When the gas-phase reaction SnMeCl3 → SnCl3 + Me is calculated with a collision-limit estimate on r2SCAN-D4//PBE0-D3(BJ) (remark: not checked against measurements), the log10 of an upper bound on the high-pressure rate constant in s⁻¹ at 200 °C is -10.0, the log10 of an upper bound on the high-pressure rate constant in s⁻¹ at 300 °C is -5.1 and the log10 of an upper bound on the high-pressure rate constant in s⁻¹ at 400 °C is -1.6.

We ran r2SCAN-D4//ωB97X-D3(BJ) on the gas-phase dissociative ionization e⁻ + Ga(NMe2) → Ga⁺ + NMe2 + 2 e⁻ (remark: not checked against measurements) and found that its thermodynamic energy threshold E_thr at 0 K is 9.14 eV.